DFT results

Ba2ScNbO6 [Amm2] by LDA -> hole mass (harmonic mean over directions) 1.646 m_e
AlPtTcTi [F4̄3m, no. 216] by mTASK -> hole mass (harmonic mean over directions) 0.162 m_e
ordered SrIn₁.₅Ga₀.₅O₄ [R3̄m, no. 166] by r²SCAN (remark: doubtful) -> hole mass (harmonic mean over directions) 1.951 m_e
ilmenite CdO₃Sn, -1.2% strain applied along the [11̄00] axis by GGA-PBEsol (remark: doubtful) -> hole mass (harmonic mean over directions) 2.554 m_e
CSe₂ [P4₂/mnm, no. 136], at 1.5 GPa by HSE06+D3(BJ) (remark: doubtful) -> hole mass (harmonic mean over directions) 0.617 m_e
SnPtO4 [Cmmm] by r2SCAN+D3(BJ) (remark: doubtful: the gap is so narrow that the bands may be inverted) -> hole mass (harmonic mean over directions) 1.524 m_e
BaKP [F4̄3m, no. 216], (110) in-plane biaxial strain of +2.4% by r²SCAN -> hole mass (harmonic mean over directions) 1.374 m_e, energy relative to the unstrained cell 5.388 meV/atom, mean in-plane stress, positive in tension 1.010 GPa
Al₇As₆P [R3m, no. 160], (0001) in-plane biaxial strain of -1% by r²SCAN -> hole mass (harmonic mean over directions) 0.312 m_e, energy relative to the unstrained cell 2.772 meV/atom, mean in-plane stress, positive in tension -1.914 GPa
GaSe₂ [P1, no. 1], +2.4% strain applied along the [100] axis by SCAN (remark: doubtful) -> hole mass (harmonic mean over directions) 1.439 m_e
ordered SrAl₀.₅Ga₀.₅SnH [P3m1, no. 156] by SG4 -> hole mass (harmonic mean over directions) 0.129 m_e
ordered Ga₀.₂Al₀.₈P₀.₈As₀.₂ [R3m, no. 160], under +3.6% shear between [0001] and [112̄0] by TM (remark: doubtful: the cell isn't fully relaxed) -> hole mass (harmonic mean over directions) 0.368 m_e, median energy of the optical transitions 4.721 eV, energy relative to the unstrained cell 3.355 meV/atom, shear stress 1.425 GPa
Ba₂PbS₄Sr [P2/m, no. 10], with the lattice vectors of Ba₂SrCaS₄ by HSE06 (remark: doubtful) -> hole mass (harmonic mean over directions) 0.551 m_e